Calculated properties

monoclinic ZnCdSn2O6 (space group Cm) | HSE06@PBE | computed Eg 2.4 eV
MgNi2Ga (space group Fm-3m), (110) surface, 8.3 Å film | r²SCAN | computed Eg 0.0 eV
rhombohedral LiSbTi2O6 (space group R3) | PBE0 | computed Eg 4.1 eV
monoclinic TaMoS4 (space group Pm), 2D form, 2 ML | r²SCAN | computed Eg 0.0 eV